Calculated properties

formula  system  functional  remark  result
an isolated pair of neutral He and Y atoms  lowest electronic state found, relative to the separate atoms  scalar-relativistic CCSD(T)  not checked against measurements  pair interaction energy at an interatomic distance of 2.2 Å 0.447 eV; pair interaction energy at an interatomic distance of 2.4 Å 0.333 eV; pair interaction energy at an interatomic distance of 2.6 Å 0.253 eV; pair interaction energy at an interatomic distance of 2.8 Å 0.188 eV; pair interaction energy at an interatomic distance of 3 Å 0.136 eV; pair interaction energy at an interatomic distance of 3.25 Å 0.088 eV
isolated H⁰–Hf⁰ atom pair  pair energy minus the sum of the isolated-atom energies, lowest state found  scalar-relativistic CCSD(T)  not checked against measurements; lacks spin-orbit coupling, which matters here  pair interaction energy at an interatomic distance of 1 Å 8.499 eV; pair interaction energy at an interatomic distance of 1.1 Å 4.458 eV; pair interaction energy at an interatomic distance of 1.2 Å 1.770 eV; pair interaction energy at an interatomic distance of 1.3 Å -0.030 eV; pair interaction energy at an interatomic distance of 1.4 Å -1.213 eV
isolated O⁰–Hg⁰ atom pair  pair energy minus the sum of the isolated-atom energies, lowest state found  scalar-relativistic PBE0  not checked against measurements  pair interaction energy at an interatomic distance of 1.1 Å 40.85 eV; pair interaction energy at an interatomic distance of 1.2 Å 24.01 eV; pair interaction energy at an interatomic distance of 1.3 Å 13.64 eV; pair interaction energy at an interatomic distance of 1.4 Å 7.371 eV; pair interaction energy at an interatomic distance of 1.5 Å 3.694 eV; pair interaction energy at an interatomic distance of 1.6 Å 1.633 eV
isolated H⁰–Pb⁰ atom pair  pair energy minus the sum of the isolated-atom energies, lowest state found  scalar-relativistic CCSD(T)  not checked against measurements  pair interaction energy at an interatomic distance of 0.07 Å 8793.3 eV; pair interaction energy at an interatomic distance of 0.1 Å 5001.2 eV; pair interaction energy at an interatomic distance of 0.125 Å 3409.2 eV; pair interaction energy at an interatomic distance of 0.15 Å 2427.4 eV; pair interaction energy at an interatomic distance of 0.2 Å 1352.1 eV; pair interaction energy at an interatomic distance of 0.25 Å 836.8 eV
isolated Br⁰–La⁰ atom pair  pair energy minus the sum of the isolated-atom energies, lowest state found  scalar-relativistic ωB97M-V  not checked against measurements  pair interaction energy at an interatomic distance of 2.2 Å -2.670 eV; pair interaction energy at an interatomic distance of 2.4 Å -4.174 eV
isolated Rb⁰–Nb⁰ atom pair  pair energy minus the sum of the isolated-atom energies, lowest state found  scalar-relativistic LDA  not checked against measurements  pair interaction energy at an interatomic distance of 0.7 Å 741.8 eV; pair interaction energy at an interatomic distance of 0.8 Å 467.8 eV; pair interaction energy at an interatomic distance of 0.9 Å 302.1 eV; pair interaction energy at an interatomic distance of 1 Å 196.8 eV; pair interaction energy at an interatomic distance of 1.1 Å 129.6 eV; pair interaction energy at an interatomic distance of 1.2 Å 85.79 eV
isolated He⁰–Ge⁰ atom pair  pair energy minus the sum of the isolated-atom energies, lowest state found  scalar-relativistic LDA  not checked against measurements  pair interaction energy at an interatomic distance of 0.7 Å 53.16 eV; pair interaction energy at an interatomic distance of 0.8 Å 32.04 eV; pair interaction energy at an interatomic distance of 0.9 Å 19.45 eV; pair interaction energy at an interatomic distance of 1 Å 11.91 eV; pair interaction energy at an interatomic distance of 1.1 Å 7.363 eV; pair interaction energy at an interatomic distance of 1.2 Å 4.585 eV
an isolated pair of neutral Ga and Y atoms  lowest electronic state found, relative to the separate atoms  scalar-relativistic Hartree-Fock  not checked against measurements  pair interaction energy at an interatomic distance of 0.3 Å 7805.2 eV; pair interaction energy at an interatomic distance of 0.35 Å 5251.6 eV; pair interaction energy at an interatomic distance of 0.4 Å 3665.2 eV; pair interaction energy at an interatomic distance of 0.45 Å 2608.1 eV; pair interaction energy at an interatomic distance of 0.5 Å 1915.7 eV; pair interaction energy at an interatomic distance of 0.6 Å 1068.1 eV
isolated Ge⁰–Ba⁰ atom pair  pair energy minus the sum of the isolated-atom energies, lowest state found  scalar-relativistic MP2  not checked against measurements  pair interaction energy at an interatomic distance of 2.6 Å -0.889 eV
isolated Nb⁰–Bi⁰ atom pair  pair energy minus the sum of the isolated-atom energies, lowest state found  scalar-relativistic Hartree-Fock  not checked against measurements  pair interaction energy at an interatomic distance of 0.9 Å 477.7 eV; pair interaction energy at an interatomic distance of 1 Å 307.0 eV
isolated Be⁰–Ar⁰ atom pair  pair energy minus the sum of the isolated-atom energies, lowest state found  scalar-relativistic CCSD(T)  not checked against measurements  pair interaction energy at an interatomic distance of 3.5 Å 0.013 eV
isolated Br⁰–I⁰ atom pair  pair energy minus the sum of the isolated-atom energies, lowest state found  scalar-relativistic LDA  not checked against measurements  pair interaction energy at an interatomic distance of 0.7 Å 919.6 eV; pair interaction energy at an interatomic distance of 0.8 Å 558.0 eV; pair interaction energy at an interatomic distance of 0.9 Å 347.1 eV; pair interaction energy at an interatomic distance of 1 Å 224.2 eV; pair interaction energy at an interatomic distance of 1.1 Å 149.1 eV; pair interaction energy at an interatomic distance of 1.2 Å 100.4 eV
isolated Ne⁰–Rh⁰ atom pair  pair energy minus the sum of the isolated-atom energies, lowest state found  scalar-relativistic r2SCAN  not checked against measurements  pair interaction energy at an interatomic distance of 1.8 Å 2.006 eV; pair interaction energy at an interatomic distance of 2 Å 0.941 eV; pair interaction energy at an interatomic distance of 2.2 Å 0.405 eV; pair interaction energy at an interatomic distance of 2.4 Å 0.178 eV; pair interaction energy at an interatomic distance of 2.6 Å 0.076 eV; pair interaction energy at an interatomic distance of 2.8 Å 0.029 eV
isolated Zn⁰–Pt⁰ atom pair  pair energy minus the sum of the isolated-atom energies, lowest state found  scalar-relativistic Hartree-Fock  not checked against measurements; lacks spin-orbit coupling, which matters here  pair interaction energy at an interatomic distance of 1.6 Å 11.90 eV; pair interaction energy at an interatomic distance of 1.8 Å 4.334 eV; pair interaction energy at an interatomic distance of 2 Å 1.378 eV; pair interaction energy at an interatomic distance of 2.2 Å 0.031 eV
isolated Na⁰–Rh⁰ atom pair  pair energy minus the sum of the isolated-atom energies, lowest state found  scalar-relativistic LDA  not checked against measurements  pair interaction energy at an interatomic distance of 1.1 Å 48.49 eV; pair interaction energy at an interatomic distance of 1.2 Å 29.72 eV; pair interaction energy at an interatomic distance of 1.3 Å 18.03 eV; pair interaction energy at an interatomic distance of 1.4 Å 10.85 eV; pair interaction energy at an interatomic distance of 1.5 Å 6.489 eV; pair interaction energy at an interatomic distance of 1.6 Å 3.844 eV
an isolated pair of neutral Co and Mo atoms  lowest electronic state found, relative to the separate atoms  scalar-relativistic Hartree-Fock  not checked against measurements  pair interaction energy at an interatomic distance of 1.2 Å 43.11 eV; pair interaction energy at an interatomic distance of 1.3 Å 29.00 eV; pair interaction energy at an interatomic distance of 1.4 Å 20.83 eV; pair interaction energy at an interatomic distance of 1.5 Å 15.83 eV; pair interaction energy at an interatomic distance of 1.6 Å 12.10 eV; pair interaction energy at an interatomic distance of 1.8 Å 6.615 eV
isolated K⁰–Ir⁰ atom pair  pair energy minus the sum of the isolated-atom energies, lowest state found  scalar-relativistic MP2  not checked against measurements; lacks spin-orbit coupling, which matters here  pair interaction energy at an interatomic distance of 2 Å -0.087 eV; pair interaction energy at an interatomic distance of 2.2 Å -1.002 eV
isolated Li⁰–Lu⁰ atom pair  pair energy minus the sum of the isolated-atom energies, lowest state found  scalar-relativistic r2SCAN  not checked against measurements  pair interaction energy at an interatomic distance of 0.125 Å 9027.5 eV; pair interaction energy at an interatomic distance of 0.15 Å 6462.8 eV; pair interaction energy at an interatomic distance of 0.2 Å 3583.7 eV; pair interaction energy at an interatomic distance of 0.25 Å 2162.8 eV; pair interaction energy at an interatomic distance of 0.3 Å 1401.4 eV; pair interaction energy at an interatomic distance of 0.35 Å 954.9 eV
isolated neutral Mn–Mn diatomic system  pair energy minus the sum of the isolated-atom energies, lowest state found  scalar-relativistic MP2  not checked against measurements; far from CCSD(T), as second order isn't enough  pair interaction energy at an interatomic distance of 1 Å 47.24 eV; pair interaction energy at an interatomic distance of 1.1 Å 20.99 eV; pair interaction energy at an interatomic distance of 1.2 Å 4.159 eV; pair interaction energy at an interatomic distance of 1.3 Å -7.070 eV; pair interaction energy at an interatomic distance of 1.4 Å -14.27 eV; pair interaction energy at an interatomic distance of 1.5 Å -20.33 eV
isolated Re⁰–Pb⁰ atom pair  pair energy minus the sum of the isolated-atom energies, lowest state found  scalar-relativistic ωB97M-V  not checked against measurements; lacks spin-orbit coupling, which matters here  pair interaction energy at an interatomic distance of 1.2 Å 149.5 eV; pair interaction energy at an interatomic distance of 1.3 Å 98.85 eV; pair interaction energy at an interatomic distance of 1.4 Å 65.88 eV; pair interaction energy at an interatomic distance of 1.5 Å 43.85 eV; pair interaction energy at an interatomic distance of 1.6 Å 29.13 eV; pair interaction energy at an interatomic distance of 1.8 Å 11.60 eV
an isolated pair of neutral Ga and Zr atoms  lowest electronic state found, relative to the separate atoms  scalar-relativistic MP2  not checked against measurements  pair interaction energy at an interatomic distance of 0.9 Å 216.4 eV; pair interaction energy at an interatomic distance of 1 Å 139.3 eV; pair interaction energy at an interatomic distance of 1.1 Å 90.67 eV; pair interaction energy at an interatomic distance of 1.2 Å 59.26 eV; pair interaction energy at an interatomic distance of 1.3 Å 38.85 eV; pair interaction energy at an interatomic distance of 1.4 Å 25.53 eV
isolated W⁰–Os⁰ atom pair  pair energy minus the sum of the isolated-atom energies, lowest state found  scalar-relativistic LDA  not checked against measurements; lacks spin-orbit coupling, which matters here  pair interaction energy at an interatomic distance of 1.8 Å -5.331 eV; pair interaction energy at an interatomic distance of 2 Å -7.291 eV
isolated S⁰–Se⁰ atom pair  pair energy minus the sum of the isolated-atom energies, lowest state found  scalar-relativistic PBE0  not checked against measurements  pair interaction energy at an interatomic distance of 1.8 Å -3.074 eV; pair interaction energy at an interatomic distance of 2 Å -4.076 eV
isolated S⁰–Ta⁰ atom pair  pair energy minus the sum of the isolated-atom energies, lowest state found  scalar-relativistic PBE0  not checked against measurements  pair interaction energy at an interatomic distance of 0.6 Å 876.3 eV; pair interaction energy at an interatomic distance of 0.7 Å 515.8 eV; pair interaction energy at an interatomic distance of 0.8 Å 317.5 eV